Simulation summary

r²SCAN predicts that an In atom (bonded to 6 O; 2.73 Å from the defect) at interstitial H (charge -1; as a hydroxyl; nearest metals Zn at 2.4 Å, Zn at 2.5 Å, In at 2.6 Å, In at 2.6 Å and In at 2.7 Å) in non-crystalline In–Ga–Zn oxide with [In]:[Ga]:[Zn] = 2:1:3 (remark: not checked against measurements; a learned potential made the glass; metals trap two of the electrons, and in HSE06 such forms are almost never as stable as charge +1; includes a lasting rearrangement of the glass; without the cell's charged background, about 0.2 eV higher per unit of positive charge; with the core hole its sign may differ) has an initial-state indium 1s core-electron binding energy minus its mean value in the film without defects of 0.37 eV and an In 1s binding energy shift without final-state effects, relative to the same atom in the absence of the defect of 0.11 eV. r²SCAN predicts that an In atom (bonded to 5 O; to 4 O without the defect; 2.79 Å from the defect) at interstitial H (charge -1; as a hydroxyl; nearest metals Ga at 2.5 Å, Zn at 2.6 Å, Ga at 2.6 Å, In at 2.8 Å and Ga at 3.0 Å) in a-InGaZnO$_{4}$ (cooling rate 270 K/ps) (remark: not checked against measurements; a learned potential made the glass; metals trap two of the electrons, and in HSE06 such forms are almost never as stable as charge +1; includes a lasting rearrangement of the glass; without the cell's charged background, about 0.2 eV higher per unit of positive charge; with the core hole its sign may differ) has an initial-state indium 1s core-electron binding energy minus its mean value in the film without defects of -0.17 eV and an In 1s binding energy shift without final-state effects, relative to the same atom in the absence of the defect of 0.09 eV. r²SCAN predicts that an In atom (with a share of the trapped electrons; neighbours O at 2.06, 2.21 and 2.24 Å; nearest metal In at 2.84 Å; 4.22 Å from the defect) at interstitial H (charge -1; as a hydroxyl; nearest metals Zn at 2.4 Å, In at 2.6 Å, In at 2.6 Å, In at 3.0 Å and In at 3.0 Å) in non-crystalline In–Ga–Zn oxide with [In]:[Ga]:[Zn] = 4:2:3 (remark: not checked against measurements; a learned potential made the glass; it may ionize in a larger cell; metals trap two of the electrons, and in HSE06 such forms are almost never as stable as charge +1; includes a lasting rearrangement of the glass; without the cell's charged background, about 0.2 eV higher per unit of positive charge; with the core hole its sign may differ) has an initial-state indium 1s core-electron binding energy minus its mean value in the film without defects of 0.23 eV and an In 1s binding energy shift without final-state effects, relative to the same atom in the absence of the defect of -0.10 eV. r²SCAN predicts that an In atom (bonded to 5 O; 3.72 Å from the defect) at an O vacancy (charge 0; the missing O was bonded to 2 In and 1 Ga; nearest metals Ga at 1.6 Å, In at 1.9 Å, In at 2.6 Å, Zn at 2.7 Å and Zn at 2.9 Å) in non-crystalline In–Ga–Zn oxide with [In]:[Ga]:[Zn] = 2:1:1 (remark: not checked against measurements; a learned potential made the glass; with the core hole its sign may differ) has an initial-state indium 1s core-electron binding energy minus its mean value in the film without defects of 0.12 eV and an In 1s binding energy shift without final-state effects, relative to the same atom in the absence of the defect of 0.01 eV. r²SCAN predicts that an In atom (bonded to 6 O; to 5 O without the defect; 2.76 Å from the defect) at interstitial H (charge -1; as a hydroxyl; nearest metals Ga at 2.4 Å, In at 2.6 Å, In at 2.7 Å, In at 2.8 Å and In at 3.2 Å) in non-crystalline In–Ga–Zn oxide with [In]:[Ga]:[Zn] = 4:1:1 (remark: not checked against measurements; a learned potential made the glass; metals trap two of the electrons, and in HSE06 such forms are almost never as stable as charge +1; includes a lasting rearrangement of the glass; without the cell's charged background, about 0.2 eV higher per unit of positive charge; with the core hole its sign may differ) has an initial-state indium 1s core-electron binding energy minus its mean value in the film without defects of -0.50 eV and an In 1s binding energy shift without final-state effects, relative to the same atom in the absence of the defect of -0.33 eV. r²SCAN gives an In atom (bonded to 5 O; 3.59 Å from the defect) at an O vacancy (charge 0; the missing O was bonded to 2 In and 1 Ga; nearest metals Ga at 1.8 Å, In at 2.1 Å, In at 2.6 Å, In at 3.1 Å and In at 3.2 Å) in non-crystalline In–Ga–Zn oxide with [In]:[Ga]:[Zn] = 10:1:1 (remark: not checked against measurements; a learned potential made the glass; it may ionize in a larger cell; with the core hole its sign may differ) an initial-state indium 1s core-electron binding energy minus its mean value in the film without defects of -0.22 eV and an In 1s binding energy shift without final-state effects, relative to the same atom in the absence of the defect of 0.00 eV. r²SCAN gives an In atom (bonded to 5 O; to 6 O without the defect; 2.44 Å from the defect) at an O vacancy (charge +2; the missing O was bonded to 2 In and 2 Ga; nearest metals In at 2.2 Å, Ga at 2.2 Å, Ga at 2.3 Å, In at 2.4 Å and In at 3.0 Å) in non-crystalline In–Ga–Zn oxide with [In]:[Ga]:[Zn] = 3:2:1 (remark: not checked against measurements; a learned potential made the glass; includes a lasting rearrangement of the glass; without the cell's charged background, about 0.2 eV higher per unit of positive charge; with the core hole its sign may differ) an initial-state indium 1s core-electron binding energy minus its mean value in the film without defects of 0.16 eV and an In 1s binding energy shift without final-state effects, relative to the same atom in the absence of the defect of 0.01 eV. r²SCAN gives an In atom (neighbours O at 2.10, 2.10, 2.12, 2.15, 2.27 and 2.56 Å; nearest metal Ga at 3.29 Å) in amorphous In-Ga oxide (In:Ga = 2:1) (defect-free, quenched sample 2) (remark: not checked against measurements; a learned potential made the glass) an initial-state indium 1s core-electron binding energy minus its mean value in the film without defects of -0.10 eV. r²SCAN predicts that an In atom (bonded to 5 O; to 6 O without the defect; 2.73 Å from the defect) at an O vacancy (charge +2; the missing O was bonded to 4 In; nearest metals In at 1.8 Å, In at 2.3 Å, In at 2.7 Å, In at 2.7 Å and In at 3.4 Å) in amorphous In-Zn mixed oxide with a molar In-to-Zn ratio of 1:1 (remark: not checked against measurements; a learned potential made the glass; the structure isn't a minimum in HSE06; includes a lasting rearrangement of the glass; without the cell's charged background, about 0.2 eV higher per unit of positive charge; with the core hole its sign may differ) has an initial-state indium 1s core-electron binding energy minus its mean value in the film without defects of 0.62 eV and an In 1s binding energy shift without final-state effects, relative to the same atom in the absence of the defect of -0.06 eV. r²SCAN predicts that an In atom (neighbours O at 2.09, 2.11, 2.18, 2.26 and 2.47 Å; H at 1.83 Å; nearest metal In at 3.09 Å; 1.83 Å from the defect) at an O vacancy holding two H (charge 0; as two H on metals; the missing O was bonded to 4 In; nearest metals In at 1.8 Å, In at 2.4 Å, In at 2.5 Å, In at 3.1 Å and In at 3.7 Å) in In$_{2}$O$_{3}$ in the amorphous state (remark: not checked against measurements; a learned potential made the glass; with the core hole its sign may differ) has an initial-state indium 1s core-electron binding energy minus its mean value in the film without defects of 0.09 eV and an In 1s binding energy shift without final-state effects, relative to the same atom in the absence of the defect of -0.18 eV. r²SCAN predicts that an In atom (bonded to 6 O; 3.68 Å from the defect) at interstitial H (charge -1; as a hydroxyl; nearest metals In at 2.5 Å, In at 2.6 Å, In at 2.7 Å, Zn at 2.8 Å and In at 2.8 Å) in non-crystalline In–Ga–Zn oxide with [In]:[Ga]:[Zn] = 3:1:1 (remark: not checked against measurements; a learned potential made the glass; metals trap two of the electrons, and in HSE06 such forms are almost never as stable as charge +1; includes a lasting rearrangement of the glass; without the cell's charged background, about 0.2 eV higher per unit of positive charge; with the core hole its sign may differ) has an initial-state indium 1s core-electron binding energy minus its mean value in the film without defects of -0.60 eV and an In 1s binding energy shift without final-state effects, relative to the same atom in the absence of the defect of -0.20 eV. r²SCAN gives an In atom (bonded to 6 O; 3.31 Å from the defect) at an O vacancy holding two H (charge +2; as one H on metal and a hydroxyl; the missing O was bonded to 3 In; nearest metals In at 1.8 Å, In at 2.2 Å, In at 2.3 Å, In at 3.7 Å and In at 3.7 Å) in amorphous In-Ga mixed oxide with a molar In-to-Ga ratio of 3:1 (remark: not checked against measurements; a learned potential made the glass; without the cell's charged background, about 0.2 eV higher per unit of positive charge; with the core hole its sign may differ) an initial-state indium 1s core-electron binding energy minus its mean value in the film without defects of 0.41 eV and an In 1s binding energy shift without final-state effects, relative to the same atom in the absence of the defect of 0.13 eV.